## cubic Tl3TaS4 (No. 217), lattice parameters and atomic positions from r2SCAN+rVV10
QSGW results
calculated energy gap: 4.05 eV
observed: band gap 2.6 eV

## rhombohedral thallium arsenic selenide (No. 160), lattice parameters and atomic positions from r2SCAN+rVV10
CAM-B3LYP results
calculated energy gap: 3.43 eV
observed: band gap 1.3 eV